First-principles data

monoclinic Sn₂AgCuSc₂S₆ (Cm)
functional: HSE
remark: doubtful: the cell and its end members may not have kept one structure
enthalpy of mixing ΔH_mix from the Cmc21 end members ScCuSnS₃ and ScAgSnS₃: 16.79 meV atom⁻¹